We ran rev-vdW-DF2 on BaSrSbCl (R3m) and found that its Hill-averaged shear modulus GH is 12.74 GPa, its E_VRH is 32.40 GPa, its elastic stiffness coefficient c11 is 45.90 GPa, its elastic stiffness coefficient c12 is 18.90 GPa and its elastic stiffness coefficient c13 is 16.89 GPa.

When Cs2PdF6 (Fm-3m, #225) is calculated with GGA-PBEsol, the Hill-averaged shear modulus GH is 7.14 GPa, the E_VRH is 18.83 GPa, the elastic stiffness coefficient c11 is 26.80 GPa, the elastic stiffness coefficient c12 is 12.53 GPa and the elastic stiffness coefficient c44 is 7.15 GPa.

We ran PET-OMat-S (machine-learned potential) on Li2S (P6_3/mmc, #194) and found that its Hill-averaged shear modulus GH is 24.46 GPa, its E_VRH is 60.64 GPa, its relative energy E_rel (reference: Fm-3m structure) is 174.3 meV atom⁻¹, its Poisson's ratio (Hill) is 0.240, its aggregate compressional wave velocity VP is 6.641 km s⁻¹ and its vt (polycrystal) is 3.887 km s⁻¹.

When Ni4SnSb (P4mm) is calculated with SevenNet-l3i5 (machine-learned potential), the Hill-averaged shear modulus GH is 28.12 GPa, the E_VRH is 78.66 GPa, the elastic stiffness coefficient c11 is 161.7 GPa, the elastic stiffness coefficient c12 is 102.7 GPa, the elastic stiffness coefficient c13 is 110.3 GPa and the elastic stiffness coefficient c33 is 205.5 GPa.

When Rb2NiBrCl2I (Amm2, #38) is calculated with PET-OMat-S (machine-learned potential), the Hill-averaged shear modulus GH is 5.96 GPa, the E_VRH is 14.81 GPa, the Poisson's ratio (Hill) is 0.243, the aggregate compressional wave velocity VP is 2.312 km s⁻¹, the vt (polycrystal) is 1.347 km s⁻¹ and the θD^el is 133.9 K.

When Cs2TiClBr5 (I4mm, #107) is calculated with r²SCAN, the Hill-averaged shear modulus GH is 6.47 GPa, the E_VRH is 16.43 GPa, the elastic stiffness coefficient c11 is 21.30 GPa, the elastic stiffness coefficient c12 is 5.06 GPa and the elastic stiffness coefficient c13 is 8.84 GPa.

We ran PET-OMat-S (machine-learned potential) on Cu9AuSn2 (P4/mmm, #123) and found that its Hill-averaged shear modulus GH is 34.67 GPa, its E_VRH is 94.62 GPa, its elastic stiffness coefficient c11 is 145.5 GPa, its elastic stiffness coefficient c12 is 97.37 GPa, its elastic stiffness coefficient c13 is 104.9 GPa and its elastic stiffness coefficient c33 is 144.3 GPa.

When HfTaO4 (C2/m, #12) is calculated with PET-OMat-S (machine-learned potential), the Hill-averaged shear modulus GH is 30.96 GPa, the E_VRH is 87.87 GPa, the Poisson's ratio (Hill) is 0.419, the aggregate compressional wave velocity VP is 5.159 km s⁻¹, the vt (polycrystal) is 1.927 km s⁻¹ and the θD^el is 269.8 K.

When Mg2ZnSe2Te (Cmc2_1, #36) is calculated with PET-MAD-S 1.6 (machine-learned potential), the Hill-averaged shear modulus GH is 18.99 GPa, the E_VRH is 50.28 GPa, the Poisson's ratio (Hill) is 0.324, the aggregate compressional wave velocity VP is 4.240 km s⁻¹, the vt (polycrystal) is 2.163 km s⁻¹ and the θD^el is 239.8 K.

We ran LDA on Ca4BiSe2Cl (I4/mmm, #139) and found that its Hill-averaged shear modulus GH is 29.65 GPa, its E_VRH is 73.77 GPa, its elastic stiffness coefficient c11 is 116.2 GPa, its elastic stiffness coefficient c12 is 15.05 GPa and its elastic stiffness coefficient c13 is 16.22 GPa.

We ran MACE-MPA-0 (machine-learned potential) on Mn4Fe8NiPd (C2, #5) and found that its Hill-averaged shear modulus GH is 73.62 GPa, its E_VRH is 182.8 GPa, its Poisson's ratio (Hill) is 0.241, its aggregate compressional wave velocity VP is 5.073 km s⁻¹, its vt (polycrystal) is 2.962 km s⁻¹ and its θD^el is 430.1 K.

When NbO2 (C2/m, #12) is calculated with HSE, the Hill-averaged shear modulus GH is 62.67 GPa, the E_VRH is 168.9 GPa, the relative energy E_rel (reference: I41/a structure) is 40.90 meV atom⁻¹, the Poisson's ratio (Hill) is 0.348, the aggregate compressional wave velocity VP is 7.218 km s⁻¹ and the vt (polycrystal) is 3.487 km s⁻¹. In experiments on NbO2 (tetragonal, I41/a), the shear modulus is 97.7 GPa (298 K, Hill average from single-crystal constants, ultrasonic pulse), the Poisson's ratio is 0.319 (296 K, Hill average from single-crystal constants, ultrasonic pulse), the longitudinal speed of sound is 7.877 km/s (298 K, Hill average from single-crystal constants, ultrasonic pulse) and the transverse speed of sound is 4.041 km/s (296 K, Hill average from single-crystal constants, ultrasonic pulse).

When AlB2 (P6/mmm, #191) is calculated with MACE-MPA-0 (machine-learned potential), the Hill-averaged shear modulus GH is 70.65 GPa, the E_VRH is 193.4 GPa, the elastic stiffness coefficient c11 is 439.7 GPa, the elastic stiffness coefficient c12 is 193.3 GPa, the elastic stiffness coefficient c13 is 150.3 GPa and the elastic stiffness coefficient c33 is 363.5 GPa. Experimentally, AlB2 (P6/mmm) has a Young's modulus of 412 GPa.

When Sn4Se5S3 (Pm) is calculated with vdW-DF2, the Hill-averaged shear modulus GH is 13.35 GPa, the E_VRH is 34.05 GPa and the Poisson's ratio (Hill) is 0.275.

We ran SevenNet-0 (machine-learned potential) on FeIn3 (P4_2/mnm, #136) (remark: doubtful: it relaxed to a cell whose proportions differ from the given one's by over 8%) and found that its Hill-averaged shear modulus GH is 14.50 GPa, its E_VRH is 40.14 GPa, its elastic stiffness coefficient c11 is 80.00 GPa, its elastic stiffness coefficient c12 is 55.06 GPa, its elastic stiffness coefficient c13 is 47.02 GPa and its elastic stiffness coefficient c33 is 66.78 GPa.

We ran PET-OMat-S (machine-learned potential) on ZnAlGaSe2Te2 (C2, #5) and found that its Hill-averaged shear modulus GH is 21.31 GPa, its E_VRH is 52.64 GPa, its Poisson's ratio (Hill) is 0.235, its aggregate compressional wave velocity VP is 3.579 km s⁻¹, its vt (polycrystal) is 2.107 km s⁻¹ and its θD^el is 227.8 K.

We ran MACE-MPA-0 (machine-learned potential) on TiHfCr (Imma, #74) and found that its Hill-averaged shear modulus GH is 45.10 GPa, its E_VRH is 122.0 GPa, its Poisson's ratio (Hill) is 0.352, its aggregate compressional wave velocity VP is 4.629 km s⁻¹, its vt (polycrystal) is 2.211 km s⁻¹ and its θD^el is 289.6 K.

When Fe6IrGa (R-3m, #166) is calculated with PET-OMat-S (machine-learned potential), the Hill-averaged shear modulus GH is 64.48 GPa, the E_VRH is 168.0 GPa, the elastic stiffness coefficient c11 is 266.8 GPa, the elastic stiffness coefficient c12 is 90.39 GPa, the elastic stiffness coefficient c13 is 68.75 GPa and the elastic stiffness coefficient c33 is 288.0 GPa.

We ran MACE-MPA-0 (machine-learned potential) on Ta2RhPt (Cmmm, #65) and found that its Hill-averaged shear modulus GH is 93.21 GPa, its E_VRH is 249.0 GPa, its Poisson's ratio (Hill) is 0.336, its aggregate compressional wave velocity VP is 4.716 km s⁻¹, its vt (polycrystal) is 2.345 km s⁻¹ and its θD^el is 309.9 K.

When Sc4PtNi2Ga (R-3m) is calculated with PET-OMat-S (machine-learned potential), the Hill-averaged shear modulus GH is 35.98 GPa, the E_VRH is 96.96 GPa, the elastic stiffness coefficient c11 is 164.0 GPa, the elastic stiffness coefficient c12 is 81.19 GPa, the elastic stiffness coefficient c13 is 73.08 GPa and the elastic stiffness coefficient c33 is 169.2 GPa.

When BeMg3S4 (I-42m, #121) is calculated with PET-OMAD-S (machine-learned potential), the Hill-averaged shear modulus GH is 23.14 GPa, the E_VRH is 61.88 GPa, the elastic stiffness coefficient c11 is 83.81 GPa, the elastic stiffness coefficient c12 is 53.44 GPa, the elastic stiffness coefficient c13 is 53.46 GPa and the elastic stiffness coefficient c33 is 80.80 GPa.

We ran PET-OMAD-S (machine-learned potential) on ordered PbS0.25Se0.75 (Cmmm, #65) and found that its Hill-averaged shear modulus GH is 22.91 GPa, its E_VRH is 59.40 GPa, its Poisson's ratio (Hill) is 0.296, its aggregate compressional wave velocity VP is 3.105 km s⁻¹, its vt (polycrystal) is 1.671 km s⁻¹ and its θD^el is 183.4 K.

We ran PET-MAD-S 1.6+D3(BJ) (machine-learned potential) on TlGaCl6 (C2, #5) and found that its Hill-averaged shear modulus GH is 9.88 GPa, its E_VRH is 25.08 GPa and its Poisson's ratio (Hill) is 0.269.

When BaRuO3 (P2_1/m, #11) is calculated with GGA-PBEsol, the Hill-averaged shear modulus GH is 60.42 GPa, the E_VRH is 157.2 GPa, the Poisson's ratio (Hill) is 0.301, the aggregate compressional wave velocity VP is 5.504 km s⁻¹ and the vt (polycrystal) is 2.937 km s⁻¹.

When LuNi2Al5 (Immm, #71) is calculated with MACE-MPA-0 (machine-learned potential), the Hill-averaged shear modulus GH is 56.16 GPa, the E_VRH is 143.0 GPa, the Poisson's ratio (Hill) is 0.273, the aggregate compressional wave velocity VP is 5.705 km s⁻¹, the vt (polycrystal) is 3.189 km s⁻¹ and the θD^el is 418.9 K.

We ran GGA-PBEsol on UPdSn (P6/mmm) and found that its Hill-averaged shear modulus GH is 50.97 GPa, its E_VRH is 134.0 GPa, its relative energy E_rel (reference: P63/mmc structure) is 164.6 meV atom⁻¹, its Poisson's ratio (Hill) is 0.314, its aggregate compressional wave velocity VP is 3.827 km s⁻¹ and its vt (polycrystal) is 1.992 km s⁻¹.

We ran MACE-MPA-0 (machine-learned potential) on Ti2CoNi2Si4 (P-3m1) and found that its Hill-averaged shear modulus GH is 40.26 GPa, its E_VRH is 111.0 GPa, its elastic stiffness coefficient c11 is 225.8 GPa, its elastic stiffness coefficient c12 is 112.5 GPa, its elastic stiffness coefficient c13 is 116.3 GPa and its elastic stiffness coefficient c33 is 222.6 GPa.

When B3Al5As3Sb5 (R3m) is calculated with r²SCAN, the Hill-averaged shear modulus GH is 42.01 GPa, the E_VRH is 105.3 GPa, the elastic stiffness coefficient c11 is 122.2 GPa, the elastic stiffness coefficient c12 is 42.79 GPa, the elastic stiffness coefficient c13 is 35.93 GPa and the elastic stiffness coefficient c33 is 169.6 GPa.

When AlAs (Pa-3, #205) is calculated with PET-OMat-S (machine-learned potential), the Hill-averaged shear modulus GH is 37.02 GPa, the E_VRH is 93.13 GPa, the elastic stiffness coefficient c11 is 113.1 GPa, the elastic stiffness coefficient c12 is 39.62 GPa, the elastic stiffness coefficient c44 is 37.21 GPa and the Poisson's ratio (Hill) is 0.258. In experiments on AlAs (F-43m), the shear modulus is 42.4 GPa and the Young's modulus is 116 GPa. In experiments on AlAs (zincblende, F-43m), the Poisson's ratio is 0.3.

When Y3HfN4 (Cmmm, #65) is calculated with PET-OMAD-S (machine-learned potential), the Hill-averaged shear modulus GH is 142.4 GPa, the E_VRH is 348.6 GPa, the Poisson's ratio (Hill) is 0.224, the aggregate compressional wave velocity VP is 7.174 km s⁻¹, the vt (polycrystal) is 4.277 km s⁻¹ and the θD^el is 593.9 K.

When Rh4NiAgZn6 (I4/mmm, #139) is calculated with MACE-MPA-0 (machine-learned potential), the Hill-averaged shear modulus GH is 55.94 GPa, the E_VRH is 148.4 GPa, the elastic stiffness coefficient c11 is 247.3 GPa, the elastic stiffness coefficient c12 is 59.62 GPa, the elastic stiffness coefficient c13 is 121.1 GPa and the elastic stiffness coefficient c33 is 181.3 GPa.

We ran PET-OMat-S (machine-learned potential) on Gd3Si2 (P4/mbm, #127) and found that its Hill-averaged shear modulus GH is 33.73 GPa, its E_VRH is 84.43 GPa, its elastic stiffness coefficient c11 is 109.8 GPa, its elastic stiffness coefficient c12 is 36.89 GPa, its elastic stiffness coefficient c13 is 36.67 GPa and its elastic stiffness coefficient c33 is 76.90 GPa.